Crystal	Case	Theory	O-Te-O bond angle [degrees]
gaseous TeO2Cl2⁺	doublet, cation of: dichlorodioxotellurium	ωB97X-D3(BJ)	110